Computed values

DFT (r2SCAN) predicts that migration of the F(O)–V(O) pair in beta-gallia (path: the lowest for long-range travel along one line, charge +1) (remark: a rival form or path lies close; not checked against measurements) has a diffusion barrier at -1.5% volume change under isotropic (hydrostatic) strain of 3.412 eV, a diffusion barrier at +1.5% volume change under isotropic (hydrostatic) strain of 3.259 eV, a hopping barrier for (001) biaxial strain of -2% of 3.595 eV, a hopping barrier for (001) biaxial strain of +2% of 3.074 eV, a migration energy at -1% strain under uniaxial stress along [100] of 3.235 eV and a migration energy at +1% strain under uniaxial stress along [100] of 3.450 eV. scalar-relativistic MP2 gives an isolated K⁰–Ba⁰ atom pair (lowest electronic state found, classical scattering by the repulsive part of the potential, by centre-of-mass energy) (remark: not checked against measurements) an elastic momentum-transfer cross section Qm at 100 eV of 5.26 Å², an elastic momentum-transfer cross section Qm at 300 eV of 3.03 Å², an elastic momentum-transfer cross section Qm at 1000 eV of 1.47 Å² and an elastic momentum-transfer cross section Qm at 3000 eV of 0.725 Å². r2SCAN with HSE06 band edges predicts that Y incorporated on the Si sublattice (Y(Si)) in zircon-type hafnium orthosilicate (in the growth that favours it most, with chemical potentials relative to the elements of -8.34 eV for Y and -7.1 eV for Si) (remark: not converged with the cell's size; not checked against measurements) has a defect formation energy at the valence band maximum (q = +3) of 2.90 eV, a defect formation energy at the valence band maximum (q = +2) of 3.23 eV, a defect formation energy at the valence band maximum (q = -1) of 7.75 eV and a formation energy with the Fermi level at midgap of 4.13 eV. PBEsol ΔSCF on r2SCAN+rVV10 geometries gives a Mo atom (in C10H24MoN3; bonded to 3 N, and to O of the surface) of the adsorbed product of the step O-H* + Mo(NtBu)2(NMe2)2 → O-Mo(NtBu)2(NMe2)* + HNMe2 on α-cristobalite SiO2(101) surface with 4.9 single silanol groups per nm² (coverage 0.61 per nm²) (remark: not checked against measurements; the product may have lower forms; less sure for a transition metal in a compound) a core-level Mo 3d5/2 binding-energy shift (relative to Mo bonded to 4 N in gaseous Mo(NtBu)2(NMe2)2) of 0.92 eV. DFT (r2SCAN) predicts that V_O near the interfaces of a ZrO2/SiO2 bilayer on Si(001) (2.2 Å into the amorphous SiO2 from interface 1, the upper (001) face of Si against SiO2, at a site bonded to 2 Si) (remark: one site in one model; one charge is only metastable; not converged with the cell's size; the same calculation in HSE06 missed its lab check) has a +2/+1 trap level above the silicon valence band edge of -1.13 eV, a +2/0 trap level above the silicon valence band edge of -1.12 eV and a +1/0 trap level above the silicon valence band edge of -1.12 eV. HSE06 ΔSCF on r2SCAN geometries gives a Zn atom (neighbours O at 1.93, 1.96, 2.02 and 2.12 Å; nearest metal Zn at 3.10 Å; 2.3 Å from the defect) at an O vacancy (charge +2; the missing O was bonded to 2 In and 2 Zn; nearest metals In at 2.0 Å, Zn at 2.3 Å, Zn at 2.3 Å, In at 3.0 Å and Zn at 3.4 Å) in amorphous In-Ga-Zn oxide (In:Ga:Zn = 3:1:1) (remark: not checked against measurements; a learned potential made the glass; includes a lasting rearrangement of the glass; without the cell's charged background, about 0.2 eV higher per unit of positive charge) a Zn 2p BE shift vs. mean Zn BE of the defect-free film of 0.80 eV. DFT (r2SCAN) gives a defect pair of an interstitial H atom and Al incorporated on the Y sublattice (H(i)–Al(Y)) in cubic yttrium(III) oxide (in its lowest form at each charge) (remark: the supercell may bias an open shell's anisotropy; not checked against measurements) an algebraically smallest eigenvalue of Pij, the elastic dipole tensor, in the +2 charge state with EF at the valence-band edge (positive if the crystal expands) of -9.6 eV, a middle principal elastic dipole moment at charge +2, Fermi level at VBM (sign convention: positive expands the crystal) of -7.8 eV and a largest eigenvalue of the defect force-dipole tensor at charge +2, with the Fermi level at the valence band edge (positive when the defect expands the lattice) of 2.0 eV. harmonic transition-state theory on RPBE//rev-vdW-DF2 gives the reaction of adsorbed cyclo[CH(O)CH2CH2CHCHCH] with adsorbed O to adsorbed cyclo[CCH(O)CH2CH2CHCH] and OH on Ru(10-11) a log10 of the forward rate constant in s⁻¹ at 200 °C, per site at unit coverages of 0.4, a log10 of the forward rate constant in s⁻¹ at 300 °C, per site at unit coverages of 2.7, a log10 of the forward rate constant in s⁻¹ at 400 °C, per site at unit coverages of 4.3 and a base-10 logarithm of the per-site reverse rate constant in s⁻¹ at 300 °C and unit coverages of 6.5. DFT (r2SCAN) gives an O atom (bonded to 1 Ga and 3 Zn; 3.93 Å from the defect) at interstitial H (charge -1; as H on metal; nearest metals Ga at 1.6 Å, Zn at 2.1 Å, In at 2.7 Å, Zn at 3.2 Å and Ga at 3.3 Å) in amorphous oxide with a metal composition of In:Ga:Zn = 1:3:6 (remark: not checked against measurements; a learned potential made the glass; usually not the lowest form at this charge; includes a lasting rearrangement of the glass; without the cell's charged background, about 0.2 eV higher per unit of positive charge; with the core hole its sign may differ) an initial-state O 1s binding energy relative to the average for oxygen in the defect-free film of -0.01 eV and an initial-state O 1s core-level shift (CLS) from the same atom's binding energy in the pristine structure of -0.40 eV. transition-state theory on r2SCAN+rVV10 gives the reaction MoCl5 → MoCl4* + Cl* at a full inhibitor layer of CF3COOH (bound by CF3COOH → C2OF3* + O* + ½ H2; 3.9 per nm²) on bare (110) face of molybdenum (1.54 nm² cell, gas at 10 Pa) (remark: not checked against measurements; a product has no bond to the surface, and might desorb; from a constrained structure, not a true saddle; the inhibitors move aside, over an unknown barrier; with estimated vibrations) a log10 of the rate constant of the reverse reaction in s⁻¹ at 400 °C of 5.7. ωB97M-V//ωB97X-D3(BJ) gives the Co(CO)2(NH3)⁻ + NO channel of dissociative attachment to Co(CO)2(NO)(NH3) in the gas phase (remark: not checked against measurements; the double hybrid and the other functionals disagree; spin-contaminated) a thermodynamic threshold energy at 0 K of 1.62 eV. r2SCAN + harmonic transition-state theory gives an Si2=N• dangling bond near the Si3N4/Si(001) interface (0.1 Å into the amorphous Si3N4 from interface 1, total charge 0, reaction: N-H → bare N + H in a nearby bond) (remark: one path at one site in one model; only H's modes are counted; no tunnelling; not checked against measurements) a factor by which the forward reaction is faster with hydrogen than with deuterium at 125 °C of 4.7, a factor by which the forward reaction is faster with hydrogen than with deuterium at 400 °C of 2.6, a hydrogen/deuterium rate ratio of the back reaction at 125 °C of 2.0 and a hydrogen/deuterium rate ratio of the back reaction at 400 °C of 1.7. r2SCAN+rVV10//rev-vdW-DF2 gives CH3C* on Al/Rh-terminated RhAl(110) (remark: the same calculation in rev-vdW-DF2 missed its lab check) a formation energy with CH4(g) and H2(g) as reference states of 2.37 eV. harmonic transition-state theory on rev-vdW-DF2 gives the reaction MoH(Cp)* → Mo(Cp)* + H* on Si-terminated tetragonal MoSi2(112) (remark: this method missed its lab check on barriers) a log10 of the rate constant of the forward reaction in s⁻¹ at 200 °C of 12.6, a log10 of the rate constant of the forward reaction in s⁻¹ at 300 °C of 12.7, a log10 of the rate constant of the forward reaction in s⁻¹ at 400 °C of 12.8 and a base-10 logarithm of the per-site reverse rate constant in s⁻¹ at 300 °C and unit coverages of 5.7. PBEsol + Boltzmann transport with a constant mean free path predicts that AlAu2 (space group No. 62) (r2SCAN structure, axes b < a < c) (remark: the same calculation in r2SCAN missed its lab check) has an ordinary low-field Hall coefficient RH for B ∥ a at 295 K (negative for electrons) of 2.63 ×10⁻¹⁰ m³/C, a weak-field ordinary Hall coefficient at 295 K with the magnetic field along the b axis of 0.913 ×10⁻¹⁰ m³/C, a low-field ordinary Hall coeff. (295 K, B ∥ c, n-type negative) of 4.81 ×10⁻¹⁰ m³/C and a low-field ordinary Hall constant at 295 K, averaged over field directions (positive if hole-like) of 2.78 ×10⁻¹⁰ m³/C. DFT (r2SCAN) predicts that InP (space group F-43m) doped with S to 1.2×10²¹ cm⁻³ (6.25% substitution of P) (periodic array of neutral dopants, at the undoped r2SCAN+rVV10 lattice) (remark: not checked against measurements; rough, as the carriers share unlike valleys) has a mean lattice strain Δa/a on cell relaxation of 0.346 %, a Δa/a per unit doping concentration of 2.82 Å³ and a computed band gap change due to dopant-induced lattice strain alone of -0.061 eV. r2SCAN on r2SCAN+rVV10 geometries predicts that a C atom (in C2H5Al; bonded to 2 H, C and Al) of reacted AlEt3 (split into C2H5Al (on O) and 2 × C2H5 (on Al)) on pristine α-Al2O3(0001) (coverage 0.73 per nm²) (remark: other products may be lower) has a ground-state Bader charge of C of -0.71 e, a Bader charge on C in the core-hole state, including the charge of the hole of -1.34 e and an adsorbate Bader electron gain in the core-hole state (overstates charge transfer) of 0.13. harmonic transition-state theory on optB88-vdW//rev-vdW-DF2 gives CoH(PF2)(PF3)* → Co(PF2)(PF3)* + H* on Al/Co-terminated CoAl(110) (remark: the same calculation in rev-vdW-DF2 missed its lab check on barriers) a log10 of the rate constant of the forward reaction in s⁻¹ at 200 °C of 12.2, a log10 of the rate constant of the forward reaction in s⁻¹ at 300 °C of 12.4, a log10 of the rate constant of the forward reaction in s⁻¹ at 400 °C of 12.6 and a base-10 logarithm of the per-site reverse rate constant in s⁻¹ at 300 °C and unit coverages of 12.1. BEEF-vdW on rev-vdW-DF2 geometries predicts that an ordered monolayer of the amine C12H27N (R-NH2 → RNH2*, R = dodecyl) on clean (001) surface of monoclinic HfO2 (3.79 molecules per nm², 1 per cell) (remark: this kind of calculation missed its lab check; such changes were mostly too negative) has a work function shift relative to the uncoated surface, from the vacuum potential step in the absence of band bending of -2.47 eV. transition-state theory on r2SCAN+rVV10 predicts that F_1 on clean AlN(10-10) (remark: this method missed its lab check on barriers; the prefactor is assumed, and may be tenfold off) has a k_hop per path along the easiest direction (T = 25 °C) of 1700 s⁻¹, a k_hop per path along the easiest direction (T = 100 °C) of 190000 s⁻¹, a k_hop per path along the easiest direction (T = 250 °C) of 4.2e+07 s⁻¹ and a k_hop per path along the easiest direction (T = 400 °C) of 8.4e+08 s⁻¹. r2SCAN+rVV10 gives wurtzite Al0.75Sc0.25N in which Zn replaces 2.08% of the cations and O replaces 2.08% of the anions (stress-free, one quasi-random Al35Sc12ZnN47O cell) a N effective coordination number of 3.8, a mean N bond length of 1.930 Å, an O effective coordination number of 3.3 and a mean O bond length of 1.955 Å. scalar-relativistic PBE0 predicts that an isolated Ar⁰–Xe⁰ atom pair (lowest electronic state found, head-on collision, by centre-of-mass energy) (remark: the same calculation in r2SCAN missed its lab check on noble gases' repulsion below 80 eV) has a distance of closest approach at 1000 eV of 0.601 Å and a distance of closest approach at 3000 eV of 0.4064 Å. transition-state theory on r2SCAN+rVV10 predicts that the etch step (*Si)(*SiH)2SiF + HF(g) + HF(g) → (*SiH)2SiF2 + *SiH + HF(g) (HF breaking the Si-Si back bond, with a second HF as the proton's relay) on H-terminated Si(110) (one H per surface Si atom) (1.25 nm² cell) (remark: this method missed its lab check on barriers) has a log₁₀[k(25 °C)/s⁻¹] for reaction from the adsorbed complex of -17.1, a log₁₀[k(250 °C)/s⁻¹] for reaction from the adsorbed complex of -4.3 and a log₁₀[k(600 °C)/s⁻¹] for reaction from the adsorbed complex of 2.5. ωB97M-V//ωB97X-D3(BJ) predicts that the gas-phase dissociation CF2ClBr⁺ → CFClBr + F⁺ (remark: not checked against measurements) has a dissociation energy at 0 K of 11.38 eV.